Simulation summary

When ZnCo4Fe6GeO16 (Cm, #8) is calculated with r2SCAN+U, the formation energy is -1.6 eV atom⁻¹. We ran r2SCAN+rVV10 on La2GaP3 (Pnma, #62) (spin polarization neglected) and found that its formation energy is -1.3 eV atom⁻¹. When Cu7MgRh6O14 (P-1) is calculated with DFT (r2SCAN), the formation energy is -1.0 eV atom⁻¹. We ran DFT (r2SCAN) on Eu3Hf3Sb4 (R-3m, #166) and found that its formation energy is -0.7 eV atom⁻¹. We ran r2SCAN+rVV10 on Ga3Te2 (C2/m, #12) and found that its formation energy is -0.2 eV atom⁻¹. When diphosphorus triselenide (P2Se3) (P2_1/c, #14) is calculated with r2SCAN+rVV10, the formation energy is -0.1 eV atom⁻¹. We ran r2SCAN+U on MnSO4·H2O (C2/c) and found that its formation energy is -1.6 eV atom⁻¹. When it is measured, the formation enthalpy is -329.2 kcal/mol for MnSO4(H2O) (298 K, solution calorimetry). When Lu2Co15Ru2 (R-3m) is calculated with DFT (r2SCAN), the formation energy is -0.1 eV atom⁻¹. We ran OFR2 on Fe4Os (Fmmm, #69) and found that its formation energy is 0.1 eV atom⁻¹. When CuFeCrO3 (Cmcm, #63) is calculated with r2SCAN+U, the formation energy is -1.4 eV atom⁻¹. When trititanium pentoxide (Ti3O5) (Cm, #8) is calculated with r2SCAN+U, the formation energy is -3.2 eV atom⁻¹. In experiments on Ti3O5 (C2/m), the formation enthalpy is -2459.4 kJ/mol (298 K). When Cu8P7 (P-3m1, #164) (spin polarization neglected) is calculated with r2SCAN+rVV10, the formation energy is 0.0 eV atom⁻¹.